Simulation summary

When Mg3Sr3As4P2 (P-62m) is calculated with PBEsol, the heat of formation is -0.74 eV per atom.
We ran HSE06 on SnTi2CGe2 (I-4m2) (remark: doubtful: it relaxed to a cell whose proportions differ from the given one's by over 8%) and found that its lowest zone-centre optic mode frequency (negative when imaginary) is 42.51 cm-1.